| crystal | symmetry | system | theory | remark | result |
|---|---|---|---|---|---|
| MgZn3Se4 | P-43m | Si on Se's site, an ordered alloy | r2SCAN meta-GGA | this charge state isn't settled | Bader charge of the Si atom in charge state 0 -0.51 e |
| Si on the Ru sublattice in an amorphous Al₂O₃ stack with Ru(0001) electrodes on both sides | - | outermost electrode layer at interface 1, site coordinated by 1 O + 9 Ru, 10.5×10¹³ cm⁻² | LAK | one site in one model | Bader charge of the Si atom 0.96 e |